First-principles data

r2SCAN+rVV10 gives Pa1 S8 Sc3 Tl3 (R-3m, #166) (temp. 600 K) a phonon thermal conductivity in the a direction inside one 100 nm grain of 0.82 W m⁻¹ K⁻¹, a κL ∥ b (within one 100 nm grain) of 0.82 W m⁻¹ K⁻¹ and a lattice thermal conductivity along the c axis within a single 100 nm grain of 0.33 W m⁻¹ K⁻¹.